GGA-PBE gives NbMo₃S₈ in P6̄m2, hexagonal a density of states within about 0.4 eV of the Fermi energy of 0.190 states/eV per atom.